Formula; Theory; Result
tetragonal Ba₂Nb₅O₉(001)/orthorhombic IrSi(011) junction; r²SCAN+rVV10; "work of separation (WoS) 1.63 J m-2; minimum distance across the interface d_min 1.79 Å; contact potential across the interface -2.02 eV"
Fm-3m CaO(100) on I23 Bi12SiO20(100); r²SCAN+rVV10; "work of separation (WoS) 0.787 J m-2; minimum distance across the interface d_min 2.26 Å; interface dipole (ID) -1.54 eV"